Compound & Symmetry & System & Method & Remark & Result \\
\hline
NdZnAl & P$\bar{6}$2m & - & PET-OMat-S (machine-learned potential) & - & lowest zone-center optical phonon frequency (negative if imaginary) 76.92 cm-1 \\
FeGeO$_3$ & Cmcm & - & CHGNet 0.3.0 (machine-learned potential) & - & lowest zone-center optical phonon frequency (negative if imaginary) -88.86 cm-1 \\
SnGe3Te4 & Pmmm & - & PBEsol & - & lowest zone-center optical phonon frequency (negative if imaginary) -72.08 cm-1; reflectivity at 589 nm 77.21 %; n at 589 nm 3.007; absorption index k at 589 nm 6.061; n at 193 nm 1.505; absorption index k at 193 nm 2.190 \\
Zr$_5$Al$_2$Si$_3$ & R$\bar{3}$m & - & PET-OMat-S (machine-learned potential) & - & lowest zone-center optical phonon frequency (negative if imaginary) 58.48 cm-1 \\
ordered Al$_{0.5}$Ga$_{0.5}$ & R$\bar{3}$m & -1% biaxial strain in the (0001) plane & MACE-MPA-0 (machine-learned potential) & - & lowest zone-center optical phonon frequency (negative if imaginary) 77.74 cm-1 \\
CoZn$_2$Ge & P6$_3$/mmc & - & MACE-MPA-0 (machine-learned potential) & - & lowest zone-center optical phonon frequency (negative if imaginary) 92.12 cm-1 \\
Pt$_5$CuAl$_4$ & P4/mmm & - & BEEF-vdW & - & lowest zone-center optical phonon frequency (negative if imaginary) 45.56 cm-1 \\
KMn$_2$Br$_7$ & Cmmm & - & PBEsol & not the ground state & lowest zone-center optical phonon frequency (negative if imaginary) -57.37 cm-1 \\
Sr$_2$Cu$_2$CdGe$_3$ & Amm2 & - & PET-OMAD-S (machine-learned potential) & - & lowest zone-center optical phonon frequency (negative if imaginary) 45.86 cm-1 \\
Al$_6$N$_5$P & R3 & - & PET-OMAD-S (machine-learned potential) & - & lowest zone-center optical phonon frequency (negative if imaginary) 185.2 cm-1 \\
Ag$_2$PuCl$_6$ & C2/m & - & r²SCAN & doubtful & lowest zone-center optical phonon frequency (negative if imaginary) 37.17 cm-1 \\
GeH3Cl & Cmc21 & at 1 GPa & rVV10 & - & lowest zone-center optical phonon frequency (negative if imaginary) 56.11 cm-1 \\
Ba4SrO5 & I4/m & - & rigid-ion Morse (force field) & - & lowest zone-center optical phonon frequency (negative if imaginary) 88.56 cm-1 \\
IrPtPdSi$_3$ & P4mm & - & MACE-MPA-0 (machine-learned potential) & doubtful: it relaxed to a cell whose proportions differ from the given one's by over 8% & lowest zone-center optical phonon frequency (negative if imaginary) -52.68 cm-1 \\
FeCo$_2$Si & P4/mmm & - & SevenNet-0 (machine-learned potential) & doubtful: it relaxed to a cell whose proportions differ from the given one's by over 8% & lowest zone-center optical phonon frequency (negative if imaginary) 148.6 cm-1 \\
Zr$_5$Al$_2$C$_3$ & R$\bar{3}$m & - & PET-OMAD-S (machine-learned potential) & - & lowest zone-center optical phonon frequency (negative if imaginary) 56.54 cm-1 \\